DFT results

We ran TASK on r2SCAN+rVV10 geometries on heavily Br-doped γ-InSe (R3m), [Br] = 1.1×10²¹ cm⁻³ (6.25% of Se sites) (bulk layered crystal, charge-neutral dopants in a periodic supercell, site adjacent to 3 In (upper half of its layer in z), lattice of the undoped host from r2SCAN+rVV10, local symmetry 3m, spin-orbit omitted) (remark: not checked against measurements; another form is close in energy, and other methods may prefer it; other states lie between the host-like edges; its carriers are neither clearly free nor bound) and found that its calculated gap between the doped cell's filled and empty bands (at the sampled k-points) is 0.117 eV.
We ran HSE06 on r2SCAN geometries on Si₃Ge (P-4m2) doped with manganese to 7.5×10²⁰ cm⁻³ (6.25% of the germanium sites) (long-range-ordered alloy, regularly spaced neutral dopants, constrained to the pristine r2SCAN cell, no SO coupling) (remark: not checked against measurements; its carriers are neither clearly free nor bound) and found that its calculated gap between the doped cell's filled and empty bands (at the sampled k-points) is 0.102 eV.
We ran r2SCAN on r2SCAN+rVV10 geometries on 2H-MoSe₂ (P63/mmc) with a substitutional Si_Se density of 6.7×10²⁰ cm⁻³ (2.08% of the Se sublattice) (layered bulk, periodic dopants (q = 0), undoped r2SCAN+rVV10 cell, w/o SOC) (remark: not checked against measurements; other states lie between the host-like edges) and found that its calculated gap between the doped cell's filled and empty bands (at the sampled k-points) is 0.686 eV.
We ran r2SCAN on 3C-SiC (F-43m) with Mg on 3.12% of the Si sites (1.5×10²¹ cm⁻³) (periodic array of neutral dopants, at the undoped r2SCAN lattice, no spin-orbit coupling) (remark: not checked against measurements; a negative gap means that bands overlap; its carriers are neither clearly free nor bound) and found that its calculated gap between the doped cell's filled and empty bands (at the sampled k-points) is -0.147 eV.
When MgZnO₂, Pmc2₁ phase, with 12.5% of Zn replaced by W (2.6 × 10^21 cm^-3) (ordered alloy host, neutral periodic dopants, undoped r2SCAN lattice kept, Wyckoff site symmetry m, no SOC) is calculated with HSE06 on r2SCAN geometries (remark: not checked against measurements; the host is distorted throughout the cell; another form is close in energy, and other methods may prefer it), the calculated gap between the doped cell's filled and empty bands (at the sampled k-points) is 2.155 eV.
When Si₃Ge (P-4m2) doped with sulfur to 7.5×10²⁰ cm⁻³ (2.08% of the silicon sites) (ordered (non-random) alloy, ordered array of neutral dopants, site adjacent to 2 Si and 2 Ge atoms, undoped-host r2SCAN cell, site point group C2v, SOC off) is calculated with HSE06 on r2SCAN geometries (remark: not checked against measurements; another form is close in energy, and other methods may prefer it; a negative gap means that bands overlap; its carriers are neither clearly free nor bound), the calculated gap between the doped cell's filled and empty bands (at the sampled k-points) is -0.250 eV.
When α-Ga2O3 (R-3c) with Ti on 1.56% of the Ga sites (6.5×10²⁰ cm⁻³) (periodic array of neutral dopants, at the undoped r2SCAN lattice, site symmetry 1, no spin-orbit coupling) is calculated with LAK on r2SCAN geometries (remark: not checked against measurements; another form is close in energy, and other methods may prefer it; other states lie between the host-like edges), the calculated gap between the doped cell's filled and empty bands (at the sampled k-points) is 0.068 eV.
When AlN:Te (P63mc, [Te] = 3.0×10²¹ cm⁻³, 6.25% of N sites) (periodic neutral impurities, r2SCAN lattice of the undoped host, spin-orbit coupling neglected) is calculated with LAK on r2SCAN geometries (remark: not checked against measurements; the structure may be peculiar to so small a cell), the calculated gap between the doped cell's filled and empty bands (at the sampled k-points) is 1.383 eV.
We ran TASK on r2SCAN+rVV10 geometries on 2H-WSe₂ (P63/mmc) with a substitutional Mn_W density of 6.7×10²⁰ cm⁻³ (4.17% of the W sublattice) (layered bulk, q = 0 dopants in a periodic supercell, cell fixed at the host r2SCAN+rVV10 lattice, dopant site mm2, spin-orbit coupling not included) (remark: not checked against measurements; another form is close in energy, and other methods may prefer it) and found that its calculated gap between the doped cell's filled and empty bands (at the sampled k-points) is 0.349 eV.
We ran HSE06 on r2SCAN geometries on Cd-doped 4H-SiC (P6₃mc, 3.0×10²¹ cm⁻³, 6.25% of C sites substituted) (periodic supercell, dopant charge state q = 0, h site next to 4 Si, undoped r2SCAN cell parameters, site point group 3m, SOC not included) (remark: not checked against measurements; the structure may be peculiar to so small a cell; another form is close in energy, and other methods may prefer it) and found that its calculated gap between the doped cell's filled and empty bands (at the sampled k-points) is 0.381 eV.